We ran r²SCAN on C2 Ge1 Si7 Sn2 in Cm and found that its average Ge nearest-neighbor distance is 2.322 Å and its average Sn nearest-neighbor distance is 2.221 Å.
When ordered Ge1.5Si3.5C in Cm is calculated with r²SCAN, the average Ge nearest-neighbor distance is 2.130 Å.